When a Si atom (in C10H28GeO2SbSi2; bonded to 3 C and Sb; one of 2 alike) of the adsorbed product of the step O-Ge(OEt)3* + Sb(SiMe3)3 → O-Ge(OEt)2(Sb(SiMe3)2)* + SiMe3(OEt) (earlier: Ge(OEt)4 binds at O-H and loses OEt as EtOH) on α-cristobalite SiO2 (101) with silanol number α_OH = 4.9 nm⁻² (single silanols) (coverage 0.61 per nm²) is calculated with r2SCAN+rVV10 (remark: the product may have lower forms), the smallest bond length d(Si–C) is 1.86 Å, the maximum bond distance r_max(Si–C) is 1.88 Å, the d(Si–Sb) is 2.62 Å and the height along the surface normal, measured from the adsorbate-free slab's topmost heavy atom is 2.4 Å.
We ran r2SCAN+rVV10 on a Si atom (bonded to 3 C and Cl) of intact adsorbed SiMe3Cl on pristine surface of amorphous Al2O3 (coverage 0.90 per nm²) (remark: one small patch, and a learned potential made the glass; at best metastable, as a reacted form is lower) and found that its smallest bond length d(Si–C) is 1.84 Å, its maximum bond distance r_max(Si–C) is 1.86 Å, its d(Si–Cl) is 2.16 Å and its height along the surface normal, measured from the adsorbate-free slab's topmost heavy atom is 2.6 Å.
When a surface Si atom (bonded to 3 C, and to C of the adsorbate; 0.1 Å above the adsorbate-free surface's top heavy atom) beside reacted InMe3 (split into CH3In (on C and Si), CH3 (on Si) and CH3 (on C)) on non-passivated (11-20) surface of 4H-SiC (coverage 0.93 per nm²) is calculated with r2SCAN+rVV10 (remark: other products may be lower), the smallest bond length d(Si–C) is 1.84 Å, the maximum bond distance r_max(Si–C) is 1.93 Å and the bond length between surface Si and adsorbate C is 1.89 Å.